Computed values

formula	symmetry	system	theory	remark	result
Al3PSb2	P3m1	neutral Al vacancy (V_{Al}) (site 3 of 6), 36-atom cell, from the pure elements	PBEsol+D3(BJ)	doubtful: it includes the strain energy of another functional's geometry	defect formation energy 2.59 eV
Ru2PtAg	Cm	-	DFT (LDA)	-	density of states within about 0.4 eV of the Fermi level 0.875 states/eV per atom